Formula; Space group; System; Theory; Remark; Bulk resistivity at room temperature [μΩ cm]; lab value
RuRhAl2; P4/mmm; 1 + 1 superlattice; r2SCAN meta-GGA; -; 5; -
D022 TiAl3; -; -; GGA-PBEsol; -; 10; TiAl3 (I4/mmm): resistivity = 20 μΩ cm (film, approximate value)
fcc Cu; -; -; r2SCAN meta-GGA; -; 2; resistivity = 1.673 μΩ cm (bulk)
rock-salt LaSe; -; -; r2SCAN meta-GGA; -; 24; resistivity = 54.1 μΩ cm
fluorite-type CoSi2; Fm-3m; at 2 GPa; GGA-PBEsol; -; 9; CoSi2 (Fm-3m) at ambient pressure: resistivity = 15 μΩ cm (single crystal, 298 K, high residual resistivity from defects)
CuAl2; P-3m1; on the lattice of NiAl2; r2SCAN meta-GGA; -; 4; unstrained CuAl2 (θ, body-centred tetragonal, I4/mcm): resistivity = 7 μΩ cm (293 K)
WTiC; I-4m2; on the lattice of WMoC; GGA-PBEsol; -; 54; -
bcc V; -; +1% biaxial strain in the (001) plane; r2SCAN meta-GGA; doubtful; 31; unstrained V (Im-3m): resistivity = 19.6 μΩ cm (electrical conductivity)
AuPd2In; P-3m1; -; GGA-PBEsol; -; 9; -
fcc Pt; -; -; GGA-PBEsol; -; 8; resistivity = 10 μΩ cm (293 K)
Ti2InC MAX phase; -; +2% biaxial strain in the (0001) plane, other dimensions held; GGA-PBEsol; -; 13; unstrained Ti2InC (P63/mmc): resistivity = 20 μΩ cm (300 K)
IrCu; P4/mmm; -; GGA-PBEsol; -; 14; -
bcc Na; -; at 2 GPa; GGA-PBEsol; -; 2; Na (bcc, Im-3m) at ambient pressure: resistivity = 4.6 μΩ cm (293 K)
MoTaW2; P4/mmm; -; r2SCAN meta-GGA; -; 4; -
Ru3Rh; P-6m2; -; r2SCAN meta-GGA; -; 9; -
AgCuAl; F-43m; -; r2SCAN meta-GGA; -; 6; -